{"compound": "clean monoclinic HfO2(-111)", "system": "ordered monolayer of the alcohol C4H10O (R-OH → RO* + H*, R = butyl, H* on a surface anion), 2.29 molecules per nm², 1 per cell", "method": "rev-vdW-DF2", "remark": "this kind of calculation missed its lab check", "monolayer thickness (top atom of the uncoated surface to top atom of the molecules, excluding H) [Å]": 3.0}
{"compound": "bare Mo(110)", "system": "ordered monolayer of the phosphonic acid C4H11O3P (R-PO(OH)2 → RPO3H* + ½ H2, R = butyl), 4.77 molecules per nm², 1 per cell", "method": "rev-vdW-DF2", "remark": "this kind of calculation missed its lab check", "monolayer thickness (top atom of the uncoated surface to top atom of the molecules, excluding H) [Å]": 7.3}